aluminum monophosphide (AlP) (space group P4₂/mnm, no. 136), (001) slab, t_film = 3.9 Å by PBEsol+D3(BJ) (remark: doubtful: it includes the strain energy of another functional's geometry) → specific surface energy 1.07 J/m2
CuIn₂AsTe₂ (space group I-4m2, no. 119), (100) slab, t_film = 8.7 Å by DFT-PBEsol → specific surface energy 0.45 J/m2
Ca₄PtAu (space group P4/mmm, no. 123), (101) slab, t_film = 12.1 Å by DFT-r2SCAN → specific surface energy 0.49 J/m2
Hf3Zr6N (space group Cmc21), (110) surface, 8.3 Å film by optB88-vdW (remark: doubtful: it includes the strain energy of another functional's geometry) → specific surface energy 1.88 J/m2
HfIrCuAl (space group F-43m, no. 216), (110) slab, t_film = 8.8 Å by vdW-DF-cx (remark: doubtful: it includes the strain energy of another functional's geometry) → specific surface energy 2.14 J/m2
Ba5Bi2O2 (space group C2/m), (010) surface, 5.5 Å film by PBEsol+D3 (remark: doubtful: it includes the strain energy of another functional's geometry) → specific surface energy 0.60 J/m2
Ti₆RuFe (space group I4/mmm, no. 139), (100) slab, t_film = 8.5 Å by PET-OMat-S (machine-learned potential) → specific surface energy 1.72 J/m2
Sr₂Ca₆Ir (space group Fm-3m, no. 225), (111) slab, t_film = 19.5 Å by DFT-HSE06 (remark: doubtful: it includes the strain energy of another functional's geometry) → specific surface energy 0.36 J/m2
Rh3Pt (space group I4/mmm), (100) surface, 3.8 Å film by HISS (remark: doubtful: it includes the strain energy of another functional's geometry) → specific surface energy 2.65 J/m2
ordered CdS₀.₂₅Se₀.₇₅ (space group C2/m, no. 12), (010) slab, t_film = 7.9 Å by PET-OMat-S (machine-learned potential) → specific surface energy 0.40 J/m2
WNiAl (space group Cmmm, no. 65), (010) slab, t_film = 14.7 Å by DFT-r2SCAN → specific surface energy 3.35 J/m2
cobalt monoboride (CoB) (space group Pnma, no. 62), (110) slab, t_film = 5.2 Å by DFT-r2SCAN (remark: doubtful: it includes the strain energy of another functional's geometry) → specific surface energy 2.94 J/m2
Mo2C (space group P-31m), (10-10) surface, 9.0 Å film by r2SCAN+SOC (remark: doubtful: it includes the strain energy of another functional's geometry) → specific surface energy 3.18 J/m2
Ni₂AuAgSn₄ (space group C2/m, no. 12), (010) slab, t_film = 10.2 Å by BEEF-vdW (remark: doubtful: it includes the strain energy of another functional's geometry) → specific surface energy 0.83 J/m2
PdNiGeSi (space group Pmn2₁, no. 31), (100) slab, t_film = 5.0 Å by PET-OMat-S (machine-learned potential) → specific surface energy 1.13 J/m2
Rb₂ZrCl₂I₄ (space group C2/m, no. 12), (001) slab, t_film = 6.4 Å by DFT-PBEsol → specific surface energy 0.03 J/m2